DFT results

* tetragonal Mn2Co3Ni5 (P4/mmm): r2SCAN meta-GGA (remark: doubtful: it includes the strain energy of another functional's geometry) E_form -0.01 eV/atom
* monoclinic As2SeSBr2 (Pm): DFT (PBEsol) (remark: doubtful: it includes the strain energy of another functional's geometry) E_form -0.38 eV/atom